r²SCAN predicts that a Ga atom (neighbours O at 1.85, 1.92, 1.99 and 2.00 Å; H at 1.65 Å; nearest metal In at 3.08 Å; 1.65 Å from the defect) at interstitial H (charge -1; as H on metal; nearest metals Ga at 1.6 Å, In at 2.0 Å, Ga at 2.9 Å, Ga at 3.1 Å and Ga at 3.1 Å) in InGaZnO4 in a low-density amorphous state at 5.24 g/cm³ (remark: such values missed their lab check; a learned potential made the glass; usually not the lowest form at this charge) has a C_Q (e²qQ/h) of ⁷¹Ga of -7.3 MHz and an electric field gradient asymmetry parameter of 0.85.
LAK on r2SCAN geometries gives a Ga atom (bonded to 4 O; 2.20 Å from the defect) at an O vacancy holding one H (charge +1; as H on metal; the missing O was bonded to 3 In and 1 Ga; nearest metals In at 1.9 Å, In at 2.5 Å, In at 2.6 Å, Ga at 2.7 Å and Zn at 3.0 Å) in amorphous multicomponent oxide with In, Ga and Zn cations in a mole ratio of 1:2:1 (remark: such values missed their lab check; a learned potential made the glass; includes a lasting rearrangement of the glass) a C_Q (e²qQ/h) of ⁷¹Ga of -21.2 MHz.
r²SCAN predicts that a Ga atom (bonded to 4 O; 2.76 Å from the defect) at an O vacancy holding two H (charge +2; as one H on metal and a hydroxyl; the missing O was bonded to 1 In, 1 Ga and 2 Zn; nearest metals Zn at 1.8 Å, Zn at 2.0 Å, Ga at 2.2 Å, In at 2.9 Å and Zn at 3.3 Å) in amorphous multicomponent oxide with In, Ga and Zn cations in a mole ratio of 2:1:2 (remark: such values missed their lab check; a learned potential made the glass) has a C_Q (e²qQ/h) of ⁷¹Ga of -13.2 MHz and an electric field gradient asymmetry parameter of 0.69.
LAK on r2SCAN geometries predicts that a Ga atom (neighbours O at 1.89, 1.89, 1.99 and 2.02 Å; H at 1.71 Å; nearest metal In at 3.01 Å; 1.71 Å from the defect) at an O vacancy holding one H (charge +1; as H on metal; the missing O was bonded to 1 Ga and 2 Zn; nearest metals Ga at 1.8 Å, Zn at 2.0 Å, Zn at 2.3 Å, Zn at 2.9 Å and Zn at 3.2 Å) in amorphous multicomponent oxide with In, Ga and Zn cations in a mole ratio of 5:1:3 (remark: such values missed their lab check; a learned potential made the glass) has a C_Q (e²qQ/h) of ⁷¹Ga of -6.7 MHz and an electric field gradient asymmetry parameter of 0.69.
r²SCAN predicts that a Ga atom (neighbours O at 1.77, 1.85, 1.87 and 1.89 Å; nearest metal Zn at 2.78 Å; 3.78 Å from the defect) at interstitial H (charge +1; as a hydroxyl; nearest metals In at 2.4 Å, In at 2.6 Å, Ga at 2.6 Å, Ga at 2.6 Å and Zn at 2.7 Å) in amorphous multicomponent oxide with In, Ga and Zn cations in a mole ratio of 3:2:1 (remark: such values missed their lab check; a learned potential made the glass) has a C_Q (e²qQ/h) of ⁷¹Ga of -28.8 MHz and an electric field gradient asymmetry parameter of 0.22.
r2SCAN with semicore states predicts that a Ga atom (bonded to 4 O at 1.82 to 1.93 Å) in amorphous multicomponent oxide with In, Ga and Zn cations in a mole ratio of 3:1:2 (defect-free, quenched sample 5) (remark: such values missed their lab check; a learned potential made the glass; the sign means little, as η is near 1) has a C_Q (e²qQ/h) of ⁷¹Ga of 17.2 MHz.
HSE06 on r2SCAN geometries predicts that a Ga atom (bonded to 4 O; 3.15 Å from the defect) at an O vacancy holding one H (charge +1; as H on metal; the missing O was bonded to 3 In; nearest metals In at 2.0 Å, In at 2.1 Å, In at 2.5 Å, Ga at 3.2 Å and In at 3.5 Å) in In-Ga-O in the amorphous phase (In:Ga at. ratio 1:1) (remark: such values missed their lab check; a learned potential made the glass) has a C_Q (e²qQ/h) of ⁷¹Ga of 18.9 MHz.
HSE06 on r2SCAN geometries predicts that a Ga atom (with a share of the trapped electrons; neighbours O at 1.87, 1.89 and 1.95 Å; nearest metal Zn at 2.57 Å; 1.38 Å from the defect) at an O vacancy (charge 0; the missing O was bonded to 1 In, 1 Ga and 2 Zn; nearest metals Ga at 1.4 Å, Zn at 1.4 Å, In at 2.5 Å, Zn at 2.7 Å and Zn at 3.4 Å) in amorphous multicomponent oxide with In, Ga and Zn cations in a mole ratio of 1:3:2 (remark: such values missed their lab check; a learned potential made the glass) has a C_Q (e²qQ/h) of ⁷¹Ga of -25.4 MHz and an electric field gradient asymmetry parameter of 0.44.